First-principles data

Formula & Symmetry & Theory & Constant-volume specific heat (Cv, 298 K) [J g⁻¹ K⁻¹] \\
\hline
FeCuBaF$_{7}$ & Cc, No. 9 & r²SCAN+U & 0.551 \\